Cr3Co4 (I4/mmm) by optPBE-vdW → magnetic moment per atom 0.98 μ_B/atom
ScMn2Al5 (I4/mmm) by SevenNet-0 (machine-learned potential) → atomic volume 15.3 Å^3/atom
cubic PtNiAl2 (No. 225) by EAM (force field) (remark: without LO-TO splitting) → ω_max(Γ) 258 1/cm
cubic LiAg3HfTe4 (No. 215) by PET-MAD-S 1.6 (machine-learned potential) → Hill shear modulus 11.90 GPa, modulus of elasticity (Hill average) 31.48 GPa, elastic stiffness constant C11 45.33 GPa, elastic stiffness constant C12 21.60 GPa, elastic stiffness constant C44 11.93 GPa, Poisson's ratio (Voigt–Reuss–Hill average) 0.322
tetragonal Fe6GaTl (No. 123), biaxially strained by +1.5% in the (001) plane, cell otherwise fixed by HSE → magnetic moment per atom 2.10 μ_B/atom
rhombohedral Na2CdMnCl6 (No. 146) by rMS-RPBEl → atomic volume 25.4 Å^3/atom
tetragonal Sr3Sc2Cr2As2O5 (No. 139), cell parameters taken from Ba3Sc2Cr2As2O5 by PBEsol+DMFT → computed energy gap 0.00 eV
Mg4La4BiSb3O2 (Amm2) by r²SCAN → K_0 70 GPa
Ta2Co6B (Fm-3m), spins ferromagnetic by HSE → magnetic moment per atom 0.35 μ_B/atom
trigonal Zr3NbIn2C2 (No. 156) by GGA-PBEsol → elastic stiffness constant C33 234.6 GPa, elastic stiffness constant C44 90.41 GPa, Poisson's ratio (Voigt–Reuss–Hill average) 0.238, v_L (polycrystal) 5.764 km/s, shear sound speed (polycrystalline) 3.380 km/s, Debye temperature from elastic constants 431.8 K
trigonal TaMoCN (No. 156) by r²SCAN → atomic volume 10.7 Å^3/atom
rhombohedral CsBrF6 (No. 166) by PET-MAD-S 1.6 (machine-learned potential) → ΔE_f -1.63 eV per atom
tetragonal ZrFeZn5 (No. 123) by GGA-PBEsol → magnetic moment per atom 0.29 μ_B/atom
orthorhombic Gd4PtHg2Ga (No. 47), uniaxially strained by -0.75% along [010] by GGA-PBEsol → magnetic moment per atom 3.56 μ_B/atom
monoclinic Sb2O3 (No. 11), at 6 gigapascals by rev-vdW-DF2 → m_e* 0.59 mₑ
monoclinic Hf2Mo (No. 12) by SevenNet-l3i5 (machine-learned potential) (remark: doubtful: it relaxed to a cell whose proportions differ from the given one's by over 8%) → Hill shear modulus 28.48 GPa, modulus of elasticity (Hill average) 80.05 GPa, Poisson's ratio (Voigt–Reuss–Hill average) 0.405, v_L (polycrystal) 3.779 km/s, shear sound speed (polycrystalline) 1.507 km/s, Debye temperature from elastic constants 187.3 K